Calculated properties

[r²SCAN] SrPtAl2Ge (I4mm, No. 107): enthalpy of formation = -0.9 eV per atom
[r²SCAN] FeRh15Ir4 (P4/mmm, No. 123): enthalpy of formation = 0.0 eV per atom
[r²SCAN+rVV10] Zr2As5 (Cmcm): enthalpy of formation = -0.8 eV per atom
[r²SCAN] Sc2ZrNi4Si4 (Immm, No. 71): enthalpy of formation = -0.9 eV per atom
[r²SCAN] LaAg7Zn5 (Imm2, No. 44): enthalpy of formation = -0.2 eV per atom
[r²SCAN] Ba3Cu2Al7 (R-3m, No. 166): enthalpy of formation = -0.2 eV per atom
[r²SCAN] V12Cr (R-3m, No. 166): enthalpy of formation = 0.1 eV per atom
[r²SCAN] Hf2Mn3Al (R-3m, No. 166): enthalpy of formation = -0.3 eV per atom
[r²SCAN] dipotassium peroxide (Cmce, No. 64): enthalpy of formation = -1.2 eV per atom; vs expt.: formation enthalpy -1.28 eV/atom (298.15 K)
[r²SCAN+rVV10] CeTh3Bi4 (Cmmm, No. 65): enthalpy of formation = -0.9 eV per atom
[r²SCAN] Am2Ti2O5S2 (I4/mmm, No. 139): enthalpy of formation = -3.0 eV per atom
[r²SCAN] LaZr2Co2 (I4/mmm, No. 139): enthalpy of formation = -0.1 eV per atom